Simulation summary

r²SCAN+U+rVV10 predicts that Cs4KMn3Br12 (#229) has a closest Mn–Br contact distance of 2.50 angstrom, a closest K–Br contact distance of 2.99 angstrom and a closest Cs–Br contact distance of 3.88 angstrom.